## clean TiN (100) facet, reaction Mo(cht)(CO)3 → C10H7MoO3* + H* (by C-H scission, on the surface's metal atoms; Mo(cht)(CO)3 = tricarbonyl(cycloheptatriene)molybdenum) at a full inhibitor layer of pyridine (bound by pyridine → C5H4N* + ½ H2; 4.5 per nm²), 1.78 nm² slab cell, gas phase at 10 Pa
transition-state theory on r2SCAN+rVV10 results
remark: not checked against measurements; a higher saddle may lie on the way; with estimated vibrations
log10 of the reactive sticking coefficient at 250 °C: -31.0